First-principles data

MnCoSi2 [P4/mmm]
functional: r²SCAN
L* value: 73
color coordinate a*: 5
b* coordinate in CIELAB colour space: 8
CIELAB chroma C*: 9

Y4AuAl3 [P4/mmm]
functional: r²SCAN
L* value: 81
color coordinate a*: 1
b* coordinate in CIELAB colour space: 4
CIELAB chroma C*: 4

La2Al3Ge4 [Cmce]
functional: r²SCAN
L* value: 82
color coordinate a*: 1
b* coordinate in CIELAB colour space: -1
CIELAB chroma C*: 2

La2RhAgGa [P21/m]
functional: r²SCAN
L* value: 78
color coordinate a*: 0.00
b* coordinate in CIELAB colour space: 4
CIELAB chroma C*: 4